With r2SCAN+rVV10, we obtain for Cs2Se2 (space group Pbam) a crystal density of 4.75 g/cm³, a formation energy with respect to competing phases of -47 meV/atom and an E_coh per atom of 2.92 eV/atom.
Calculations on WFeAs4 (space group P21/c) with LDA yield a crystal density of 9.17 g/cm³, a formation energy with respect to competing phases of 195 meV/atom and a DOS at the Fermi level of 0.66 per eV per atom.
Calculations on Ti2ON2 (space group P1) with r²SCAN yield a volume of 10.5 Å3/atom.
Calculations on Ba2Sr4Al3Sb3O18 (space group P-3m1) with r²SCAN yield a crystal density of 6.25 g/cm³, a formation energy with respect to competing phases of 18 meV/atom and an E_coh per atom of 5.45 eV/atom.
Calculations on NaVN2 (space group R32) with r²SCAN yield a bulk elastic modulus of 79 GPa.
With HSE, we obtain for Y20Hf9N32 (space group Cm) a volume of 14.2 Å3/atom.
With r2SCAN+rVV10, with faces that a learned potential relaxed and DFT didn't, we obtain for CsCuSnS3 (space group P-4m2) an energy of formation of a 5 nm nanocrystal based on surface slabs optimised with an ML potential instead of DFT of -0.718 eV/atom.
With HSE, we obtain for Ba2(BO3)I (space group P-3m1) a theoretical min. direct gap of 5.27 eV.
Calculations on the Mg2CuZn3 (310) surface (space group P4332) with r²SCAN yield a work function φ of 4.09 eV.
Calculations on the Ti5Fe2Ru8Sn2Si3 (11-1) surface (space group C2/m) (spin-paired calculation) with r2SCAN+rVV10 yield a surface energy per unit area of 2.97 J m-2.
Calculations on Cs2Ba4CuZn4Ge4Si25 (space group I-4) with r²SCAN yield an E-modulus of 126 GPa.
With the RPA on formation and cohesion (on r2SCAN's orbitals), we obtain for CaF2-type NiSi2 a formation energy E_f at the RPA level of -0.23 eV/atom and a cohesive energy in the random-phase approximation of 4.62 eV/atom. Experiment gives it a formation enthalpy of -87 kJ/mol.
Calculations on O vacancy in LiTa5O13 (space group Pmc21) with the study of a defect (r2SCAN, against HSE06's band edges) yield an O vacancy formation energy under O-poor conditions with the Fermi level at mid-gap of -1.86 eV.
With r²SCAN, we obtain for the (3-1-21) surface of Ra9Pd6O2 (space group R-3) a surface energy per unit area of 0.42 J m-2.
Calculations on the (20-1) surface of TiO2 (space group C2/m) with r²SCAN yield a surface energy per unit area of 0.82 J m-2. Experimentally, TiO2 (rutile, P42/mnm) has a mean surface energy of 2.2 J/m² (surface enthalpy).
Calculations on Mg2HfTiO6 (space group R3) with r²SCAN yield an E_f of -3.35 eV/atom.
Calculations on ScNbGa (space group P4/nmm) with r²SCAN yield a theoretical electronic band gap of 0.00 eV.
Calculations on Ga3O4 (space group P63mc) with r²SCAN yield a volume of 11.6 Å3/atom.
Calculations on CaMgZr2N4 (space group R3m) with r²SCAN yield an E_f of -1.61 eV/atom.
With r²SCAN, we obtain for the TiV5W3Ag (001) surface (space group P4/nmm) a surface energy per unit area of 1.15 J m-2.
With GGA-PBEsol, we obtain for the (110) surface of KLaTa2O7 (space group P4122) a VBM depth below vacuum of 5.40 eV.
With r²SCAN, we obtain for MgTa2O6 (space group R3) (temperature: 300) a κL along c at 300 K (r2SCAN-BTE) of 10.77 W/mK.
With r²SCAN, we obtain for the (012) surface of ScAlO3 perovskite (space group Pnma) a surface energy per unit area of 1.86 J m-2.
With r2SCAN+U+rVV10, we obtain for a neutral oxygen monovacancy in CoAl2O4 (space group Pnma) (O-rich) a ΔEf of 6.18 eV.